TaIr (space group Pmma), (100) surface, 20.6 Å film; HSE06 hybrid DFT; work function φ 4.47 eV
orthorhombic Pd3Pt4 (space group Immm), (010) slab, 3.9 Å thick; r2SCAN meta-GGA; work function φ 5.47 eV
orthorhombic Ag3In (space group Pmmn), (001) slab, 5.1 Å thick; DFT (PBEsol); work function φ 4.42 eV
monoclinic Co3Ru2 (space group C2/m), (100) slab, 10.9 Å thick; r²SCAN+rVV10; work function φ 4.80 eV
trigonal BaLaPd2Sb2 (space group P-3m1), (11-20) slab, 9.1 Å thick; MS-PBEl; work function φ 3.29 eV
RhZn (space group Pm-3m), (110) surface, 18.9 Å film; DFT (PBEsol); work function φ 4.94 eV
hexagonal AgAuSr (space group P-6m2), (11-20) slab, 11.8 Å thick; DFT (PBEsol); work function φ 3.44 eV
tetragonal In8Zn (space group I4/mmm), (100) slab, 9.9 Å thick; DFT (PBEsol); work function φ 3.88 eV
rhombohedral Ag3Al3Cu2 (space group R3m), (11-20) slab, 5.7 Å thick; HSE06 hybrid DFT; work function φ 4.07 eV
CV2 (space group Pbcn), (001) surface, 10.0 Å film; TASK; work function φ 2.57 eV
Mo4Nb4W3, (110)-oriented slab, approximately 9 Å thick, indexed in the ordered unit cell, with Cr on the outermost W sites; DFT (PBEsol); work function φ 4.25 eV
orthorhombic NaNiO2 (space group Pmmn), (010) slab, 4.5 Å thick; optB88-vdW; work function φ 3.95 eV
BiGdPd, (110)-oriented slab, thickness ~12 Å, La replacing the outermost Gd atoms; HSE12s (remark: doubtful: this k-mesh is coarse for a metal); work function φ 3.16 eV
tetragonal Cu3Ni (space group P4/mmm), (110) slab, 8.8 Å thick; r2SCAN meta-GGA; work function φ 4.73 eV
rhombohedral Ga2InRhSc4 (space group R-3m), (11-20) slab, 4.7 Å thick; optPBE-vdW; work function φ 3.62 eV
hexagonal BaGa3 (space group P63/mmc), (10-11) slab, 7.3 Å thick; r2SCAN meta-GGA; work function φ 3.36 eV
Ag2Se4W, vanadium atom occupying a tungsten lattice site in a sheet, 1 in every 4 substituted; N12-SX; work function φ 5.43 eV
CoPd3 (space group I4/mmm), (100) surface, 3.8 Å film; DFT-LDA; work function φ 5.27 eV
hexagonal Ir3Nb (space group P63/mmc), (10-10) slab, 9.6 Å thick; rev-vdW-DF2; work function φ 4.94 eV
CaNbRh2, (110) film, about 9 Å thick (on the ordered crystal's own axes); rev-vdW-DF2; work function φ 3.70 eV
monoclinic Co2Sc5 (space group C2/c), (001) slab, 6.3 Å thick; r2SCAN meta-GGA; work function φ 3.30 eV
tetragonal Au2BiPd2 (space group P4/mbm), (100) slab, 10.8 Å thick; r2SCAN meta-GGA; work function φ 4.78 eV
Ba5RhAu2 (space group Pbam), (100) surface, 9.0 Å film; HSE06 hybrid DFT; work function φ 2.38 eV
ScHf2Zn9, (100) film, about 8 Å thick (on the ordered crystal's own axes), with Hg for the outermost Zn; HSE06 hybrid DFT; work function φ 4.29 eV
rhombohedral Co3FeNi3 (space group R3m), (11-20) slab, 3.7 Å thick; DFT (PBEsol); work function φ 4.55 eV
HfPtSi2 (space group Pmn21), (010) surface, 11.4 Å film; r2SCAN meta-GGA; work function φ 3.94 eV
ZrAsS (space group Immm), (100) surface, 3.6 Å film; DFT (PBEsol); work function φ 4.03 eV
monoclinic Ag2Al (space group C2/c), (001) slab, 9.2 Å thick; HSE06 hybrid DFT; work function φ 4.55 eV
tetragonal CoNi2Zn (space group I4/mmm), (100) slab, 7.1 Å thick; HSE12 (remark: doubtful: the cells may be in different spin or electronic states, so their differences needn't come from the stated change); work function φ 4.24 eV
tetragonal As2CoLaNi (space group I-4m2), (100) slab, 6.1 Å thick; DFT (PBEsol); work function φ 3.75 eV
orthorhombic Pd3Se (space group Cmcm), (100) slab, 3.8 Å thick; r²SCAN+SOC; work function φ 4.40 eV
hexagonal AlHfNi (space group P-62m), (10-10) slab, 5.9 Å thick; r2SCAN meta-GGA; work function φ 3.96 eV